Calculated properties

Within r²SCAN, indium pyrosilicate (110) (C2/m, #12) (2 O termination above In) is found to have a γ$_{surf}$ of 1.05 J m-2.
Y$_{6}$Al$_{2}$O (111) (Fm$\bar{3}$m, #225) (half a plane of O termination above Y$_{3}$Al) was studied in r²SCAN, where its γ$_{surf}$ equals 0.95 J m-2.
HoCu4Ag(100) (F-43m, no. 216) (top layer a half-occupied layer of Ag, then 2 Cu) was studied in r²SCAN, where its γ$_{surf}$ equals 1.53 J m-2.
The (001) surface of LaVO4 (P21/c) (ending in O over 2 O) was studied in r²SCAN, where its γ$_{surf}$ equals 0.57 J m-2.
Within r2SCAN+rVV10, the (110) surface of antiperovskite Sr3SnO (Pm-3m) (ending in half a plane of Sr over SrSnO) is found to have a γ$_{surf}$ of 0.85 J m-2.
spinel zinc indate (100) (Fd$\bar{3}$m, #227) (half a plane of Zn termination above In$_{2}$O$_{4}$) was studied in r²SCAN, where its γ$_{surf}$ equals 1.15 J m-2.
Ti$_{2}$CoPd (100) (P4/mmm, #123) (half a plane of Ti termination above CoPd) was studied in r²SCAN, where its γ$_{surf}$ equals 2.45 J m-2.
Within r²SCAN, the (100) surface of Y2WO6 (P2/c) (ending in half a plane of YO2 over O) is found to have a γ$_{surf}$ of 1.27 J m-2.
Within r²SCAN, AlB2-type tantalum diboride (10$\bar{1}$0) (P6/mmm, #191) (half a plane of Ta termination above B) is found to have a γ$_{surf}$ of 2.55 J m-2.
Within r2SCAN+rVV10, barium tritelluride (100) (P$\bar{4}$2$_{1}$m, #113) (Te termination above BaTe) is found to have a γ$_{surf}$ of 0.42 J m-2.
ZnAu$_{2}$F$_{8}$ (010) (P2$_{1}$/c, #14) (F termination above AuF$_{2}$ (out of AuF$_{3}$), F (out of AuF$_{3}$) and Zn) was studied in r²SCAN, where its γ$_{surf}$ equals 0.25 J m-2.
The (001) surface of ZrGe2 (Cmcm) (ending in ZrGe2 over ZrGe2) was studied in r²SCAN, where its γ$_{surf}$ equals 1.21 J m-2.
Within r²SCAN, CrB-type ZrPt (010) (Zr termination above Pt) is found to have a γ$_{surf}$ of 1.73 J m-2.
Ba$_{2}$Hf$_{3}$O$_{8}$ (110) (C2/m, #12) (O termination above O and Ba) was studied in r²SCAN, where its γ$_{surf}$ equals 0.95 J m-2.
The (010) surface of NiIrO4 (Cmmm) (ending in O over NiIrO2) was studied in r²SCAN, where its γ$_{surf}$ equals 0.77 J m-2.
C$_{24}$H$_{32}$CuN$_{4}$O$_{6}$ (111) (P$\bar{1}$, #2) (H termination above half a plane of H, C (out of CH), C (out of CH), H, half a plane of C, C, H, H (out of CH), H (out of CH), C, CO, half a plane of H and C$_{2}$H$_{3}$ON) was studied in r2SCAN+rVV10, where its γ$_{surf}$ equals 0.18 J m-2.
Fe$_{4}$O(PO$_{4}$)$_{2}$ (001) (P2$_{1}$/c, #14) (O termination above half a plane of Fe$_{2}$O$_{6}$ and FeP) was studied in r2SCAN+U, where its γ$_{surf}$ equals 0.73 J m-2.
The (001) surface of Ruddlesden-Popper Sr3Fe2O6 (I4/mmm) (ending in O over Sr) was studied in r2SCAN+U, where its γ$_{surf}$ equals 0.75 J m-2.
Within r2SCAN+rVV10, the (10-1) surface of Gd3CI3 (P21/m) (ending in 2 I over Gd) is found to have a γ$_{surf}$ of 0.34 J m-2.
tetragonal pentatungsten trisilicide (101) (W termination above Si) was studied in r²SCAN, where its γ$_{surf}$ equals 2.32 J m-2.
benitoite-type BaTiSi$_{3}$O$_{9}$ (0001) (half a plane of BaTi termination above 3 O) was studied in r²SCAN, where its γ$_{surf}$ equals 1.72 J m-2.
Within r²SCAN, the (0001) surface of rhombohedral BaBiO3 (R-3) (ending in half a plane of Bi over BaO3) is found to have a γ$_{surf}$ of 0.67 J m-2.
Within r2SCAN+rVV10, V$_{2}$Te$_{9}$ (110) (C2/c, #15) (2 Te termination above V) is found to have a γ$_{surf}$ of 0.38 J m-2.
Within r²SCAN, the (01-12) surface of Ca3Pt7Al2 (R-3m) (ending in Pt2Al over Ca) is found to have a γ$_{surf}$ of 1.45 J m-2.